Computed values

formula; space group; method; result
GaInCdSe2Te2; #5; PBEsol; "hole mass (harmonic mean over directions) 0.197 m_e; shear modulus (Hill average) 15.73 GPa; Young's modulus (Hill average) 40.23 GPa; Poisson's ratio (Hill average) 0.279; longitudinal speed of sound in a polycrystal 3.032 km/s"
AlGaBP3; #156; rSCAN; hole mass (harmonic mean over directions) 0.276 m_e
Y2CsRbSe4; #187; LDA; hole mass (harmonic mean over directions) 0.532 m_e
Zn2MgCaSr2N4; #38; mTASK; hole mass (harmonic mean over directions) 0.798 m_e